DFT results

trigonal aluminum gallium nitride AlGaN$_{2}$ (space group P3m1, No. 156), uniaxial strain ∥ [11$\bar{2}$0]: -1.2% | DFT-HSE06 | calculated smallest valence-to-conduction band gap at the same k-point: 3.774 eV | orientationally averaged effective hole mass (harmonic average): 0.663 m_e
tetragonal intermetallic V$_{3}$Ir$_{2}$ (space group P4/mmm, No. 123) | LAK (remark: doubtful: it includes the strain energy of another functional's geometry) | heat of formation: -0.49 eV/atom
monoclinic In$_{2}$Ga$_{3}$P$_{4}$As (space group Cm, No. 8) | vdW-DF-cx | calculated smallest valence-to-conduction band gap at the same k-point: 0.862 eV
cubic manganese silicide Mn$_{23}$Si$_{6}$ (space group Fm$\bar{3}$m, No. 225), external pressure of 1.5 GPa | SevenNet-l3i5 (machine-learned potential) | average volume per atom: 11.8 Å³/atom
Mo2ReS4Se2 (space group P3m1) | DFT-PBEsol | calculated band gap: 0.00 eV
tetragonal Ba$_{3}$GeS$_{4}$ (space group P4/mmm, No. 123) | DFT-PBEsol | orientationally averaged effective hole mass (harmonic average): 0.360 m_e | median of the optical transition energies: 3.835 eV
rhombohedral intermetallic Sc$_{4}$AuAg$_{2}$Cd (space group R$\bar{3}$m, No. 166), uniaxial strain ∥ [0001]: +3% | DFT-r2SCAN | strain averaged over the two transverse directions: -0.720 %
HfScRu (space group Pmmm), +1.5% uniaxial strain along [010] | rMS-RPBEl | DOS near E$_{F}$ (about ±0.4 eV): 0.787 states/eV per atom